DFT-r2SCAN gives Ti3HfCu2 (P4/mmm) (on the lattice of Sc3HfCu2) a ⟨dNN⟩ of 2.856 Å and an avg. 1NN shell distance (Ti site) of 3.021 Å.

DFT-r2SCAN gives FePtNi (I4mm) (+2.4% biaxial strain in the (110) plane, other dimensions held) a ⟨dNN⟩ of 2.574 Å, a shortest Fe–neighbor distance in the first coordination shell of 2.524 Å and a largest Fe–ligand distance in the first coordination shell of 2.721 Å.